Simulation summary

ZnLa3N, thin (11-20)-oriented layer, roughly 11 angstroms thick, using the ordered phase's crystallographic axes
functional: PBEsol+SOC
computed energy gap: 0.0 eV

Co4Fe (No. 87)
functional: HSE06 hybrid DFT
density of states N(E) averaged over approximately EF ± 0.2 eV: 0.350 states/eV per atom
spin polarization near the Fermi level: -38.25 %
largest on-site spin moment: 3.198 μ_B

AlNbHf2 (No. 123), V_Hf^×, supercell size: 32 atoms
functional: HSE06 hybrid DFT
density of states N(E) averaged over approximately EF ± 0.4 eV: 0.786 states/eV per atom

La2Au4Ga3Si (C222), Cu substituting for Au (site 1 of 3), 1 in 12
functional: r2SCAN meta-GGA
density of states N(E) averaged over approximately EF ± 0.4 eV: 0.468 states/eV per atom